| Crystal | Symmetry | Functional | Result |
|---|---|---|---|
| Sc3MgFe | Pmma | DFT (r2SCAN) | calculated Eg 0.00 eV |
| Sr2Ag3Zn4Al | P-4m2 | DFT (r2SCAN) | spectral width of the hyperbolic regime 0.00 eV; average imaginary part of the interband relative permittivity (800–2500 nm) 41 |